At the DFT (PBEsol) level, SrCuTeF (P4/nmm) (-2.4% uniaxial deformation along [100]) shows a lowest optical phonon frequency at Γ (imaginary shown as negative) of 11.48 cm-1, a mean electronic dielectric constant ε_∞ of 6.908 and a direction-averaged n(0) of 2.628.

At the hybrid DFT (HSE06) level, Sn5C3 (R3m) shows a cell volume per atom of 20.4 Å3/atom.